DFT results

At the DFT-r2SCAN level, a (010)-oriented zinc molybdate surface (P-1, triclinic) (outermost layer O, subsurface 2 O and Mo, from the bulk band edges) shows an ionisation energy of 8.80 eV.
At the DFT-HSE06 level, a (101)-oriented C20H32CdN4O6S2 surface (P-1, triclinic) (outermost layer O (out of OH2S), subsurface H, H (out of CH3), CH2 (out of CH3), H2S (out of OH2S) and N, from the bulk band edges) shows an ionisation energy of 6.86 eV.